Simulation summary

GdGe₂KO₆ (C2/c)
functional: r²SCAN
ΔE_hull: 4 meV atom⁻¹
cohesive energy Ec: 5.37 eV/atom
crystal density: 4.94 g/cc